{"formula": "Fe3PdPtNi7", "sg": "#47", "xc": "GGA-PBEsol", "lowest zone-centre optic mode frequency (negative when imaginary) [1/cm]": 94.18}
{"formula": "KGeP", "sg": "#160", "xc": "GGA-PBEsol", "cell volume per atom [Å³/atom]": 24.7}